Within HSE06, a (0001)-oriented Sc₂Ni₆Si surface in #164 (5.3 Å film) (remark: doubtful: it includes the strain energy of another functional's geometry) is found to have a surface energy σ of 1.52 J/m^2.
a (110)-oriented YPdNiIn surface in #216 (9.3 Å film) was studied in HSEsol+SOC (remark: doubtful: it includes the strain energy of another functional's geometry), where its surface energy σ equals 1.15 J/m^2.
Within EAM (force field), a (001)-oriented Ag₈Al surface in #139 (4.1 Å film) is found to have a surface energy σ of 1.01 J/m^2.
Within r2SCAN, a (010)-oriented high-pressure orthorhombic iron tetraphosphide surface (10.1 Å film) is found to have a surface energy σ of 1.87 J/m^2.
Within r2SCAN, a (101)-oriented ordered Hf₂Sn₀.₅Ge₀.₅ surface in #124 (6.3 Å film) is found to have a surface energy σ of 1.84 J/m^2.
a (100)-oriented Fe₃Ni₂ surface in #53 (6.0 Å film) was studied in r2SCAN (remark: doubtful: it includes the strain energy of another functional's geometry), where its surface energy σ equals 2.30 J/m^2.
Within HSE06, a (100)-oriented In₃Ga₂Te₃Se₂ surface in #139 (6.2 Å film) (remark: doubtful: it includes the strain energy of another functional's geometry) is found to have a surface energy σ of 0.28 J/m^2.
a (010)-oriented double perovskite Sr₂ScNbO₆ surface in #14 (8.5 Å film) was studied in rev-vdW-DF2 (remark: doubtful: it includes the strain energy of another functional's geometry), where its surface energy σ equals 1.42 J/m^2.
a (100)-oriented CaVAs₂O₈ surface in #12 (4.0 Å film) was studied in PBEsol, where its surface energy σ equals 1.39 J/m^2.
a (110)-oriented Ti₂TaNbC₄ surface in #99 (6.6 Å film) was studied in PBEsol, where its surface energy σ equals 1.76 J/m^2.
a (100)-oriented ScMn₂Al₅ surface in #139 (3.9 Å film) was studied in PET-OMat-S (machine-learned potential), where its surface energy σ equals 1.54 J/m^2.
a (010)-oriented PtNiZn₃ surface in #15 (13.6 Å film) was studied in HSE12 (remark: doubtful: it includes the strain energy of another functional's geometry), where its surface energy σ equals 0.92 J/m^2.
a (112̄0)-oriented ordered Cs₀.₈K₀.₂H surface in #166 (6.5 Å film) was studied in PET-OMat-S (machine-learned potential), where its surface energy σ equals 0.20 J/m^2.
Within PET-MAD-S 1.6 (machine-learned potential), the (100) surface of AgCd2AlSe4 in I-42m (9.0 Å film) is found to have a surface energy σ of 0.59 J/m^2.
Within HSE06, a (101̄0)-oriented Ti₄Ir₃ surface in #176 (12.9 Å film) (remark: doubtful: it includes the strain energy of another functional's geometry) is found to have a surface energy σ of 2.55 J/m^2.
Within PET-OMat-S (machine-learned potential), the (110) surface of Si2CGe in Fmm2 (6.5 Å film) is found to have a surface energy σ of 1.07 J/m^2.
Within PBEsol, a (001)-oriented BaMgAg surface in #62 (4.5 Å film) is found to have a surface energy σ of 0.54 J/m^2.
a (112̄0)-oriented Ti₂RhC surface in #166 (8.9 Å film) was studied in SevenNet-0 (machine-learned potential), where its surface energy σ equals 2.35 J/m^2.
a (101)-oriented BaLa₂Zn₃ surface in #123 (14.3 Å film) was studied in HSE06 (remark: doubtful: it includes the strain energy of another functional's geometry), where its surface energy σ equals 0.85 J/m^2.
Within PBEsol, a (010)-oriented Tl₃ClBr₂ surface in #71 (13.0 Å film) is found to have a surface energy σ of 0.08 J/m^2.
Within HISS+SOC, a (001)-oriented AgS₂ surface in #205 (15.3 Å film) (remark: doubtful: it includes the strain energy of another functional's geometry) is found to have a surface energy σ of 0.24 J/m^2.
The (110) surface of TiGeO4 in C2/m (3.5 Å film) was studied in PBEsol+U (remark: doubtful: it includes the strain energy of another functional's geometry), where its surface energy σ equals 0.66 J/m^2.
Within r2SCAN, a (100)-oriented ordered GaP₀.₆As₀.₄ surface in #5 (8.7 Å film) is found to have a surface energy σ of 1.25 J/m^2.
a (101̄0)-oriented α-nickel sulphide surface in #194 (11.8 Å film) was studied in LDA, where its surface energy σ equals 0.93 J/m^2.